Calculated properties

Within HSE06 on r²SCAN+rVV10 geometries, m-phase ZrO2 with P21/c symmetry (epitaxial constraint: polar phase (001), biaxial strain -2%, orientation chosen by lowest energy for this phase) (remark: not checked against measurements) is found to have an energy referenced to the polar Pca21 film of -49.4 meV per formula unit. m-phase HfO2 with P21/c symmetry (epitaxial constraint: polar phase (101), biaxial strain -2%, orientation chosen by lowest energy for this phase) was studied in r²SCAN+rVV10 (remark: not checked against measurements; the monoclinic phase is strongly distorted), where its energy referenced to the polar Pca21 film equals 28.4 meV per formula unit. Within HSE06 on r²SCAN+rVV10 geometries, vacancy-compensated Ba-doped HfO2 (monoclinic, P21/c) with 3.12% Ba on cation sites and 1.56% vacancies on O sites (epitaxially strained to the (111) plane of the polar phase at +2% biaxial strain, in its own lowest-energy orientation, single Hf31BaO63 SQS) (remark: not checked against measurements) is found to have an energy referenced to the polar Pca21 film of 1.2 meV per formula unit. Within DFT-LDA, antipolar orthorhombic (Pbca) HfO2 with Ti on 6.25% of the cation sites (clamped to the polar phase's (111) plane at +1% biaxial strain, in its own lowest orientation, one quasi-random Hf30Ti2O64 cell) (remark: not checked against measurements) is found to have an energy referenced to the polar Pca21 film of -10.8 meV per formula unit. Within r²SCAN+rVV10, Y-doped polar orthorhombic Hf0.5Zr0.5O2 (Pca2₁) with Y on 6.25% of cation sites and charge-compensating vacancies on 1.56% of O sites (epitaxially strained to the (001) plane of the polar phase at -1% biaxial strain, in its own lowest-energy orientation, single Hf15Zr15Y2O63 SQS) (remark: not checked against measurements) is found to have an energy referenced to the polar Pca21 film of 0.0 meV per formula unit. Within DFT-LDA, Ce-alloyed polar Pca2₁ Hf0.5Zr0.5O2 with Ce on 6.25% of cation sites (epitaxially strained to the (111) plane of the polar phase at 0% biaxial strain, in its own lowest-energy orientation, single Hf15Zr15Ce2O64 SQS) (remark: not checked against measurements) is found to have an energy referenced to the polar Pca21 film of 0.0 meV per formula unit. antipolar Pbca-ZrO2 with 6.25% of the host cations replaced by cerium (epitaxially strained to the (001) plane of the polar phase at 0% biaxial strain, in its own lowest-energy orientation, single Zr30Ce2O64 SQS) was studied in DFT (PBEsol) (remark: not checked against measurements), where its energy referenced to the polar Pca21 film equals -6.4 meV per formula unit. Within r²SCAN+rVV10, Mg-doped tetragonal (P42/nmc) HfO2 with Mg on 3.12% of cation sites and compensating vacancies on 1.56% of O sites (epitaxially strained to the (001) plane of the polar phase at +1% biaxial strain, in its own lowest-energy orientation, single Hf31MgO63 SQS) (remark: this method missed its lab check; the tetragonal cell is distorted, and is tetragonal only on average) is found to have an energy referenced to the polar Pca21 film of 61.5 meV per formula unit. Within r2SCAN meta-GGA, gallium-doped Hf0.5Zr0.5O2, antipolar orthorhombic phase (Pbca), 6.25% of cation sites doped, 1.56% of oxygen sites vacant as compensation (epitaxially strained to the (001) plane of the polar phase at 0% biaxial strain, in its own lowest-energy orientation, single Hf15Zr15Ga2O63 SQS) (remark: not checked against measurements) is found to have an energy referenced to the polar Pca21 film of 3.4 meV per formula unit. Within r2SCAN meta-GGA, the non-polar Pbcn phase of Hf0.5Zr0.5O2 (epitaxially strained to the (111) plane of the polar phase at +3% biaxial strain, in its own lowest-energy orientation, single Hf16Zr16O64 SQS) (remark: not checked against measurements) is found to have an energy referenced to the polar Pca21 film of 12.0 meV per formula unit. polar orthorhombic (Pca21) Hf0.5Zr0.5O2 with Gd on 6.25% of the cation sites and compensating vacancies on 1.56% of the O sites (clamped to the polar phase's (111) plane at 0% biaxial strain, in its own lowest orientation, one quasi-random Hf15Zr15Gd2O63 cell) was studied in DFT (PBEsol) (remark: not checked against measurements), where its energy referenced to the polar Pca21 film equals 0.0 meV per formula unit. Within DFT-LDA, antipolar orthorhombic (Pbca) ZrO2 with Gd on 6.25% of the cation sites and compensating vacancies on 1.56% of the O sites (clamped to the polar phase's (111) plane at -1% biaxial strain, in its own lowest orientation, one quasi-random Zr30Gd2O63 cell) (remark: not checked against measurements) is found to have an energy referenced to the polar Pca21 film of -6.6 meV per formula unit. Within HSE06 on r²SCAN+rVV10 geometries, Si-doped m-ZrO2 (P21/c), 6.25 cat% Si (epitaxially strained to the (111) plane of the polar phase at -2% biaxial strain, in its own lowest-energy orientation, single Zr30Si2O64 SQS) (remark: not checked against measurements; the polar phase is strongly distorted; the monoclinic phase is strongly distorted) is found to have an energy referenced to the polar Pca21 film of -29.6 meV per formula unit. antipolar orthorhombic (Pbca) HfO2 with Sc on 6.25% of the cation sites and compensating vacancies on 1.56% of the O sites (clamped to the polar phase's (001) plane at -3% biaxial strain, in its own lowest orientation, one quasi-random Hf30Sc2O63 cell) was studied in r²SCAN+rVV10 (remark: not checked against measurements), where its energy referenced to the polar Pca21 film equals -91.4 meV per formula unit. Within DFT (PBEsol), Ca-doped tetragonal (P42/nmc) ZrO2 with Ca on 3.12% of cation sites and compensating vacancies on 1.56% of O sites (epitaxially strained to the (111) plane of the polar phase at +3% biaxial strain, in its own lowest-energy orientation, single Zr31CaO63 SQS) (remark: the same calculation in r2SCAN+rVV10 missed its lab check; the tetragonal cell is distorted, and is tetragonal only on average) is found to have an energy referenced to the polar Pca21 film of -4.2 meV per formula unit. Within r²SCAN+rVV10, polar orthorhombic (Pca21) ZrO2 with Sc on 6.25% of the cation sites and compensating vacancies on 1.56% of the O sites (clamped to the polar phase's (111) plane at -3% biaxial strain, in its own lowest orientation, one quasi-random Zr30Sc2O63 cell) (remark: not checked against measurements) is found to have an energy referenced to the polar Pca21 film of -1.5 meV per formula unit. polar orthorhombic (Pca21) ZrO2 with Ba on 3.12% of the cation sites and compensating vacancies on 1.56% of the O sites (clamped to the polar phase's (111) plane at 0% biaxial strain, in its own lowest orientation, one quasi-random Zr31BaO63 cell) was studied in r²SCAN+rVV10 (remark: not checked against measurements), where its energy referenced to the polar Pca21 film equals 0.0 meV per formula unit. La-doped tetragonal (P42/nmc) Hf0.5Zr0.5O2 with La on 6.25% of cation sites and compensating vacancies on 1.56% of O sites (epitaxially strained to the (111) plane of the polar phase at +3% biaxial strain, in its own lowest-energy orientation, single Hf15Zr15La2O63 SQS) was studied in r2SCAN meta-GGA (remark: the same calculation in r2SCAN+rVV10 missed its lab check; the tetragonal cell is distorted, and is tetragonal only on average), where its energy referenced to the polar Pca21 film equals 12.6 meV per formula unit. Within r²SCAN+rVV10, Ce-alloyed polar Pca2₁ HfO2 with Ce on 6.25% of cation sites (epitaxially strained to the (001) plane of the polar phase at -2% biaxial strain, in its own lowest-energy orientation, single Hf30Ce2O64 SQS) (remark: not checked against measurements) is found to have an energy referenced to the polar Pca21 film of -24.4 meV per formula unit. Ti-alloyed polar Pca2₁ ZrO2 with Ti on 6.25% of cation sites (epitaxially strained to the (111) plane of the polar phase at 0% biaxial strain, in its own lowest-energy orientation, single Zr30Ti2O64 SQS) was studied in r²SCAN+rVV10 (remark: not checked against measurements), where its energy referenced to the polar Pca21 film equals 0.0 meV per formula unit. vacancy-compensated Mg-doped ZrO2 (monoclinic, P21/c) with 3.12% Mg on cation sites and 1.56% vacancies on O sites (epitaxially strained to the (111) plane of the polar phase at 0% biaxial strain, in its own lowest-energy orientation, single Zr31MgO63 SQS) was studied in DFT (PBEsol) (remark: not checked against measurements; the monoclinic phase is strongly distorted), where its energy referenced to the polar Pca21 film equals 33.2 meV per formula unit. tetragonal (P42/nmc) Hf0.5Zr0.5O2 with Ge on 6.25% of the cation sites (clamped to the polar phase's (001) plane at +2% biaxial strain, in its own lowest orientation, one quasi-random Hf15Zr15Ge2O64 cell) was studied in HSE06 on r²SCAN+rVV10 geometries (remark: the same calculation in r2SCAN+rVV10 missed its lab check; the tetragonal cell is distorted, and is tetragonal only on average), where its energy referenced to the polar Pca21 film equals -14.0 meV per formula unit. Within HSE06 on r²SCAN+rVV10 geometries, vacancy-compensated Ca-doped Hf0.5Zr0.5O2 (monoclinic, P21/c) with 3.12% Ca on cation sites and 1.56% vacancies on O sites (epitaxially strained to the (111) plane of the polar phase at +2% biaxial strain, in its own lowest-energy orientation, single Zr16Hf15CaO63 SQS) (remark: not checked against measurements) is found to have an energy referenced to the polar Pca21 film of -4.6 meV per formula unit. Within DFT-LDA, tetragonal (P42/nmc) Hf0.5Zr0.5O2 with Ti on 6.25% of the cation sites (clamped to the polar phase's (111) plane at +1% biaxial strain, in its own lowest orientation, one quasi-random Hf15Zr15Ti2O64 cell) (remark: the same calculation in r2SCAN+rVV10 missed its lab check) is found to have an energy referenced to the polar Pca21 film of 29.8 meV per formula unit. P42/nmc tetragonal ZrO2 containing 6.25% yttrium and 6.25% niobium on the metal sites (epitaxially strained to the (001) plane of the polar phase at 0% biaxial strain, in its own lowest-energy orientation, single Zr28Y2Nb2O64 SQS) was studied in DFT-LDA (remark: the same calculation in r2SCAN+rVV10 missed its lab check), where its energy referenced to the polar Pca21 film equals 10.1 meV per formula unit. Within HSE06 on r²SCAN+rVV10 geometries, Mg-doped tetragonal (P42/nmc) Hf0.5Zr0.5O2 with Mg on 3.12% of cation sites and compensating vacancies on 1.56% of O sites (epitaxially strained to the (111) plane of the polar phase at +1% biaxial strain, in its own lowest-energy orientation, single Zr16Hf15MgO63 SQS) (remark: the same calculation in r2SCAN+rVV10 missed its lab check; the tetragonal cell is distorted, and is tetragonal only on average) is found to have an energy referenced to the polar Pca21 film of 31.4 meV per formula unit. Within HSE06 on r²SCAN+rVV10 geometries, aluminum-doped ZrO2, antipolar orthorhombic phase (Pbca), 6.25% of cation sites doped, 1.56% of oxygen sites vacant as compensation (epitaxially strained to the (001) plane of the polar phase at +1% biaxial strain, in its own lowest-energy orientation, single Zr30Al2O63 SQS) (remark: not checked against measurements) is found to have an energy referenced to the polar Pca21 film of 17.7 meV per formula unit. antipolar Pbca-HfO2 with 6.25% of the host cations replaced by silicon (epitaxially strained to the (001) plane of the polar phase at -1% biaxial strain, in its own lowest-energy orientation, single Hf30Si2O64 SQS) was studied in DFT-LDA (remark: not checked against measurements), where its energy referenced to the polar Pca21 film equals 3.8 meV per formula unit. strontium-doped ZrO2, antipolar orthorhombic phase (Pbca), 3.12% of cation sites doped, 1.56% of oxygen sites vacant as compensation (epitaxially strained to the (111) plane of the polar phase at -2% biaxial strain, in its own lowest-energy orientation, single Zr31SrO63 SQS) was studied in r2SCAN meta-GGA (remark: not checked against measurements), where its energy referenced to the polar Pca21 film equals -18.9 meV per formula unit. Al-doped polar orthorhombic HfO2 (Pca2₁) with Al on 6.25% of cation sites and charge-compensating vacancies on 1.56% of O sites (epitaxially strained to the (001) plane of the polar phase at -2% biaxial strain, in its own lowest-energy orientation, single Hf30Al2O63 SQS) was studied in r2SCAN meta-GGA (remark: not checked against measurements), where its energy referenced to the polar Pca21 film equals -16.1 meV per formula unit. polar orthorhombic (Pca21) ZrO2 with Ge on 6.25% of the cation sites (clamped to the polar phase's (111) plane at -1% biaxial strain, in its own lowest orientation, one quasi-random Zr30Ge2O64 cell) was studied in DFT (PBEsol) (remark: not checked against measurements), where its energy referenced to the polar Pca21 film equals -0.1 meV per formula unit. Within DFT-LDA, tetragonal (P42/nmc) Hf0.5Zr0.5O2 with Al on 6.25% of the cation sites and compensating vacancies on 1.56% of the O sites (clamped to the polar phase's (111) plane at +1% biaxial strain, in its own lowest orientation, one quasi-random Hf15Zr15Al2O63 cell) (remark: the same calculation in r2SCAN+rVV10 missed its lab check; the tetragonal cell is distorted, and is tetragonal only on average) is found to have an energy referenced to the polar Pca21 film of 10.8 meV per formula unit.